Computed values

BaSrZnWO6 (F-43m, #216) / hybrid DFT (HSE06) / average volume per atom: 13.0 Å^3/atom